Computed values

solid Os(C5Me5)H5 (molecular solid, SG P21212, 4 f.u./primitive cell) was studied in r²SCAN-D4//rev-vdW-DF2 (remark: the same calculation in rev-vdW-DF2 missed its lab check on differences between like compounds; melting and decomposition are ignored; this method overstates metal-organics' vapor pressures, on average over tenfold; a very soft mode may overstate the entropy and pressure), where its log10(p_vap/Pa) at 25 °C equals 1.4, its log10(p_vap/Pa) at 50 °C equals 2.4, its log10(p_vap/Pa) at 100 °C equals 4.1, its log10(p_vap/Pa) at 150 °C equals 5.4 and its sublimation temperature at 1 Torr vapor pressure equals 316 K. Within r²SCAN-D4//rev-vdW-DF2, solid La(C5HMe4)3 (C5HMe4 has SMILES Cc1c(C)c(C)[cH-]c1C) (R-3 molecular solid, 2 f.u. in each primitive cell, hypothetical packing borrowed from the analogous cerium compound) (remark: the same calculation in rev-vdW-DF2 missed its lab check on differences between like compounds; melting and decomposition are ignored; this method overstates metal-organics' vapor pressures, on average over tenfold) is found to have a log10(p_vap/Pa) at 25 °C of -5.5, a log10(p_vap/Pa) at 200 °C of 2.9, a log10(p_vap/Pa) at 250 °C of 4.2, a log10(p_vap/Pa) at 300 °C of 5.3 and a sublimation temperature at 1 Torr vapor pressure of 449 K. Within r²SCAN+rVV10//rev-vdW-DF2, solid Zr2(acac)2(OiPr)6 (1 formula unit per primitive cell of the P-1 molecular crystal) (remark: the same calculation in rev-vdW-DF2 missed its lab check on differences between like compounds; melting and decomposition are ignored; the volume may be wrong, to judge by measurements) is found to have a log10(p_vap/Pa) at 100 °C of -1.4 and a log10(p_vap/Pa) at 150 °C of 1.4. solid Zr2(thd)2(OiPr)6 (molecular crystal, space group P-1, 1 formula unit per primitive cell, an ordered model of a disordered crystal) was studied in rev-vdW-DF2 (remark: this method missed its lab check on differences between like compounds; melting and decomposition are ignored; this method overstates metal-organics' vapor pressures, on average over tenfold; a very soft mode may overstate the entropy and pressure; this functional's sublimation energies depend on the pseudopotentials), where its log10(p_vap/Pa) at 175 °C equals 0.3, its log10(p_vap/Pa) at 225 °C equals 2.5 and its log10(p_vap/Pa) at 275 °C equals 4.3. Within r²SCAN-D4//rev-vdW-DF2, solid Au(CNtBu)(CF3) (CF3 has SMILES F[C-](F)F) (type: molecular crystal, space group: P21/c, Z (primitive): 8, model: ordered (actual crystal disordered)) (remark: the same calculation in rev-vdW-DF2 missed its lab check on differences between like compounds; melting and decomposition are ignored; this method overstates metal-organics' vapor pressures, on average over tenfold; a very soft mode may overstate the entropy and pressure) is found to have a log10(p_vap/Pa) at 25 °C of -3.0, a log10(p_vap/Pa) at 75 °C of -0.4, a log10(p_vap/Pa) at 125 °C of 1.5, a log10(p_vap/Pa) at 175 °C of 3.0 and a sublimation temperature at 1 Torr vapor pressure of 416 K. solid Hf(C15H39N4Si3)(NHtBu) (C15H39N4Si3 has SMILES C[Si](C)(C)[N-]CCN(CC[N-][Si](C)(C)C)CC[N-][Si](C)(C)C) (molecular crystal, space group Cc, 2 formula units per primitive cell, hypothetical packing copied from the Zr analogue, an ordered model of a disordered crystal) was studied in rev-vdW-DF2 (remark: this method missed its lab check on differences between like compounds; melting and decomposition are ignored; this method overstates metal-organics' vapor pressures, on average over tenfold; this functional's sublimation energies depend on the pseudopotentials), where its log10(p_vap/Pa) at 25 °C equals -6.7, its log10(p_vap/Pa) at 150 °C equals 0.4, its log10(p_vap/Pa) at 200 °C equals 2.2, its log10(p_vap/Pa) at 250 °C equals 3.6 and its sublimation temperature at 1 Torr vapor pressure equals 471 K. Within PBE0-D4//rev-vdW-DF2, solid C7H16BN (SMILES [BH3-][N+]12CCC(CC1)CC2) (molecular crystal, space group P213, 4 formula units per primitive cell) (remark: the same calculation in rev-vdW-DF2 missed its lab check on differences between like compounds; melting and decomposition are ignored) is found to have a log10(p_vap/Pa) at 25 °C of 0.7, a log10(p_vap/Pa) at 75 °C of 2.6, a log10(p_vap/Pa) at 125 °C of 4.1, a log10(p_vap/Pa) at 175 °C of 5.2 and a sublimation temperature at 1 Torr vapor pressure of 334 K. solid-state Pb(C4H10NS)2 (C4H10NS ≡ CN(C)CC[S-] in SMILES) (molecular solid, SG P212121, 4 f.u./primitive cell) was studied in PBE0-D4//rev-vdW-DF2 (remark: the same calculation in rev-vdW-DF2 missed its lab check on differences between like compounds; melting and decomposition are ignored; this method overstates metal-organics' vapor pressures, on average over tenfold), where its log10(p_vap/Pa) at 25 °C equals -4.2, its log10(p_vap/Pa) at 125 °C equals 1.0, its log10(p_vap/Pa) at 175 °C equals 2.7, its log10(p_vap/Pa) at 225 °C equals 4.1 and its sublimation temperature at 1 Torr vapor pressure equals 430 K.